Si4GeC3 [P-43m] | PBE+D3(BJ) (remark: doubtful) | density of states within about 0.4 eV of the Fermi energy: 0.108 states/eV per atom
SrHBr [P4/nmm], neutral vacant hydrogen site (Va_{H}), 24-atom cell, from the pure elements | SevenNet-l3i5 (machine-learned potential) | defect formation enthalpy ΔHf: 0.63 eV
InGaSeTe, nanosheet | PBE | a-axis lattice constant: 4.101 Å | mean NN distance: 2.667 Å | thickness d from the bottommost to the topmost atom: 5.197 Å | mean interatomic distance between selenium and its 3 nearest neighbouring atoms: 2.681 Å
Ge2As2Te5 [P-3m1], neutral tellurium on the germanium site (Te_{Ge}), 36-atom cell, from the pure elements | r2SCAN+rVV10 (remark: doubtful: it includes the strain energy of another functional's geometry) | defect formation enthalpy ΔHf: 0.84 eV
Al4GeO8 [C2/m], (001) face, 22.7 Å film | vdW-DF-cx | electron affinity χ: 4.73 eV
anti-CdCl2-type Cs2O, (11-20) face, 6.2 Å film | BLYP | surface energy: 0.23 J/m^2
Mo2SSe2Te [P3m1], chlorine substitutional on tellurium (Cl_{Te}), under +1.6% of biaxial strain in the (0001) plane, 1 in 4 | PBE+D3(BJ) | a-axis lattice constant: 3.349 Å | cell length c: 12.69 Å | ⟨d⟩ from the doped site to its 3 NNs: 2.481 Å | change in average atomic volume: -0.220 %
Sn2GeSiO8 [P2/m] | MACE-MPA-0 (machine-learned potential) | modulus of rigidity (Hill average): 113.2 GPa | Hill-averaged Young's modulus: 286.5 GPa | highest Γ-point phonon frequency of the simulation cell: 797.0 1/cm | Poisson's ratio (Hill): 0.266 | aggregate compressional wave velocity VP: 7.659 km s⁻¹ | transverse acoustic velocity vT in polycrystalline form: 4.327 km s⁻¹
wurtzite CdSe, phosphorus substitutional on selenium (P_{Se}), 1 in 18 | PBE+D4 (remark: doubtful) | total spin magnetic moment of the cell: 0.001 μ_B | largest on-site spin moment: 0.000 μ_B
Pb2P2S7 [C2], (001) face, 21.8 Å film | PW91 | ionization energy: 5.70 eV
Te2Se [P1], phosphorus substitutional on tellurium (P_{Te}), 1 in 18 | PBE | a-axis lattice constant: 4.533 Å | cell length b: 4.344 Å | cell length c: 5.609 Å | ⟨d⟩ from the doped site to its 2 NNs: 2.462 Å | change in average atomic volume: -2.466 %
Rb2CO3 [P63/mcm], (10-11) face, 4.1 Å film | revPBE | calculated energy band gap: 2.48 eV